1. Ga2Zn2Pt2Mg (11-20) surface (space group R-3m), 6.5 Å thick film: r2SCAN E_surf 1.12 J/m2
2. WRhNi6 (space group I4/mmm), (100) surface, 3.6 Å film: r2SCAN (remark: doubtful: it includes the strain energy of another functional's geometry) E_surf 2.52 J/m2
3. ordered Mg0.5Hg0.5Te (110) surface (space group I-42d), 9.1 Å thick film: r2SCAN E_surf 0.25 J/m2
4. Ni2TbGe2 (100) surface (space group I4/mmm), 4.0 Å thick film: PBEsol E_surf 1.55 J/m2
5. AlCoNb (100) surface (space group Pnma), 9.0 Å thick film: MACE-MPA-0 (machine-learned potential) E_surf 2.23 J/m2
6. Zr2Sr2Sb2OF2 (100) surface (space group I4/mmm), 8.6 Å thick film: BLYP (remark: doubtful: it includes the strain energy of another functional's geometry) E_surf 0.84 J/m2
7. Sr5CaO6 (space group C2/m), (010) surface, 5.4 Å film: MACE-MPA-0 (machine-learned potential) E_surf 1.18 J/m2
8. Ti2WGe2 (space group P4/mbm), (100) surface, 13.2 Å film: HSE06 (remark: doubtful: it includes the strain energy of another functional's geometry) E_surf 2.45 J/m2
9. AlGaNSb (010) surface (space group Cc), 7.5 Å thick film: LDA (remark: doubtful: it includes the strain energy of another functional's geometry) E_surf 0.80 J/m2
10. SnGa2Au2Sr (11-20) surface (space group P-3m1), 4.5 Å thick film: HSE12s (remark: doubtful: it includes the strain energy of another functional's geometry) E_surf 0.59 J/m2
11. Cd3S2Te (100) surface (space group Imm2), 6.4 Å thick film: PBEsol+D3(BJ) (remark: doubtful: it includes the strain energy of another functional's geometry) E_surf 0.64 J/m2
12. Au5In2Sb2 (space group P-3m1), (11-20) surface, 6.1 Å film: PBEsol (remark: doubtful: the cell's symmetry or starting geometry may have kept it from a lower structure) E_surf 0.74 J/m2
13. ordered ZnSe0.6Te0.4 (11-20) surface (space group R3m), 6.2 Å thick film: vdW-DF (remark: doubtful: it includes the strain energy of another functional's geometry) E_surf 0.39 J/m2
14. Ag5Ti2 (110) surface (space group I4/mmm), 4.1 Å thick film: WC (remark: doubtful: it includes the strain energy of another functional's geometry) E_surf 1.58 J/m2
15. Ni3PtCo2 (010) surface (space group Amm2), 3.9 Å thick film: optPBE-vdW (remark: doubtful: it includes the strain energy of another functional's geometry) E_surf 2.26 J/m2
16. VInMgCl6 (11-20) surface (space group P312), 12.6 Å thick film: optB88-vdW (remark: doubtful: it includes the strain energy of another functional's geometry) E_surf 0.33 J/m2
17. HfLaGe3 (11-20) surface (space group P6_3/mmc), 9.6 Å thick film: PBEsol E_surf 1.40 J/m2
18. PtSnTe (space group Pca21), (100) surface, 9.7 Å film: HSE06 (remark: doubtful: it includes the strain energy of another functional's geometry) E_surf 0.83 J/m2
19. Co2Fe5Mn (010) surface (space group Cmm2), 3.9 Å thick film: MACE-MPA-0 (machine-learned potential) E_surf 2.25 J/m2
20. PtSrBa (110) surface (space group F-43m), 15.8 Å thick film: SevenNet-l3i5+D3(BJ) (machine-learned potential) E_surf 0.43 J/m2
21. AgMg5Ba6 (100) surface (space group Cmmm), 9.0 Å thick film: HSE06 (remark: doubtful: it includes the strain energy of another functional's geometry) E_surf 0.43 J/m2
22. MoCrCN (11-20) surface (space group P3m1), 7.0 Å thick film: PBEsol E_surf 3.17 J/m2
23. LaAgPb (space group P63mc), (11-20) surface, 7.3 Å film: r2SCAN+SOC (remark: doubtful: it includes the strain energy of another functional's geometry) E_surf 1.01 J/m2
24. Cu2CdGeSSe3 (space group Cm), (010) surface, 4.0 Å film: PBEsol E_surf 0.47 J/m2